| Formula | Space group | Case | Method | Volume [Å³/atom] |
|---|---|---|---|---|
| TaSe5 | P21 | no spin | r²SCAN+rVV10 | 26.6 |
| Zr7B3 | R-3m | - | r²SCAN | 19.2 |